Simulation summary

* Cu2V4O9 (C2/c): r2SCAN+U density 5.22 g/cm³, energy above competing phases 45 meV/atom